formula; case; method; remark; average W 4f core-level shift in the initial-state approximation, relative to the mean binding energy inside the electrode [eV]; minimum W 4f initial-state CLS with respect to the average line position in the electrode interior [eV]; maximum W 4f initial-state CLS with respect to the average line position in the electrode interior [eV]
metal-insulator-metal structure with W(110) electrodes and an amorphous HfO₂ dielectric; model's 2 W atoms bonded to eight W and two O in the electrode in a stack; PBEsol on r²SCAN geometries; "atoms' shifts narrowly missed their lab check; one small model of the interface; the stack has a lower, rebuilt form"; 0.49; 0.41; 0.58